a RuAl(110)/Pca2_1-Hf0.5Zr0.5O2(001)/RuAl(110) heterostructure under short-circuit boundary conditions (8 cation planes thick, ordered alloy, CsCl-type RuAl strained to fit the film, abrupt single-domain model, polarization counted from cubic fluorite, with 1/2 O removed and 1/2 F added for each outermost cation at its top interface, polarized away from the top interface) was studied in r2SCAN+rVV10 (remark: not checked against measurements), where its fraction of the bulk out-of-plane polarization retained at the center of the film equals 103 %.
a w-Al0.67Sc0.33N(0001) capacitor (Mo(110) electrodes, shorted, V = 0) (8 cation planes thick, ordered alloy with zigzag chains of the rarer cation, bcc Mo strained to fit the film, abrupt single-domain model, with Sc in place of all the outermost cations at its top interface, polarized away from the top interface) was studied in r2SCAN+rVV10 (remark: not checked against measurements; carriers spilled into the film in r2SCAN+rVV10, so barriers and fields reflect a pinned band edge, not the interface), where its fraction of the bulk out-of-plane polarization retained at the center of the film equals 110 %.